r2SCAN+rVV10 predicts that In(101) deposited on CuAu$_3$(100), fit 2 has a work of separation of 2.23 J/m², a shortest distance across of 2.70 Å and a contact potential of -0.960 eV. r2SCAN+rVV10 gives NbGe$_2$(0001) deposited on Ba$_3$P$_2$O$_8$(0001) (remark: this method failed a lab check: work of separation) a work of separation of 0.529 J/m². r2SCAN+rVV10 with HSE06 band edges predicts that RbLuS$_2$(10$\bar{1}$4) on BaAgP(0001), fit 2 has a valence offset (film less substrate) of -3.03 eV and a conduction offset (film less substrate) of -0.528 eV. r2SCAN+rVV10 with HSE06 band edges gives a Mo$_{0.75}$W$_{0.25}$S$_2$/PtTe$_2$ van der Waals heterostructure an electron barrier from the lower sheet into the upper of -0.0837 eV. r2SCAN+rVV10 with HSE06 band edges predicts that Cmcm SrSn(010) on P3121 GaPO4(10-10), fit 2 (remark: this method failed a lab check: a barrier's change between two metals on one substrate) has an electron barrier of 1.32 eV and a hole barrier of 5.40 eV. r2SCAN+rVV10 gives Cu$_3$Al(100) deposited on LaH$_2$(111) a work of separation of 1.96 J/m², a shortest distance across of 1.76 Å and a contact potential of 2.32 eV. HSE06+SOC gives the In$_{0.0625}$Al$_{0.9375}$N/Al$_{0.0625}$Ga$_{0.9375}$N heterojunction on a (0001) GaN substrate an electron barrier from the first layer into the second of -0.899 eV, a calculated first layer's gap of 4.72 eV and a calculated second layer's gap of 3.35 eV. r2SCAN+rVV10 predicts that I4/mmm BaO2(110) on P-3m1 Ag2BaS2(10-11) has a work of separation of 0.859 J/m², a shortest distance across of 2.77 Å and an interface dipole of -1.53 eV. HSE06+SOC gives the Zn$_{0.375}$Cd$_{0.625}$Se/Hg$_{0.25}$Zn$_{0.3125}$Cd$_{0.4375}$S$_{0.125}$Se$_{0.875}$ heterojunction on a (001) InP substrate an electron barrier from the first layer into the second of -0.342 eV, a hole barrier from the first layer into the second of -0.122 eV, a calculated first layer's gap of 1.62 eV and a calculated second layer's gap of 1.16 eV. r2SCAN+rVV10 gives Al(100) deposited on monoclinic HfZrO$_4$(001) [ferroelectric hafnia (100)], fit 3 a shortest distance across of 1.81 Å and an interface dipole of 0.343 eV. r2SCAN+rVV10 gives t-HfO$_2$(101) deposited on GdVO$_4$(100) a work of separation of 1.43 J/m², a shortest distance across of 2.08 Å and an interface dipole of -0.396 eV. r2SCAN+rVV10 predicts that Cmcm TiSi2(010) on P-4m2 AlGaAs2(001) [zincblende (100)] has a shortest distance across of 2.53 Å and an interface dipole of -0.696 eV. r2SCAN+rVV10 with HSE06 band edges gives a FeNi$_3$(100)/SrN$_2$O$_6$(100) stack (remark: this method failed a lab check: a barrier's change between two metals on one substrate) an electron barrier of 1.01 eV and a hole barrier of 4.77 eV. r2SCAN+rVV10 gives InSb(110) deposited on CaCl$_2$(110) a work of separation of 0.214 J/m², a shortest distance across of 2.81 Å and an interface dipole of -0.528 eV. HSE06 gives ZnBe$_3$Te$_4$ (I$\bar{4}$2m) a calculated band gap of 2.75 eV. r2SCAN+rVV10 predicts that WSe$_2$(0001) deposited on PbTi$_3$O$_7$(001) has a work of separation of 0.315 J/m², a shortest distance across of 2.94 Å and an interface dipole of -0.122 eV.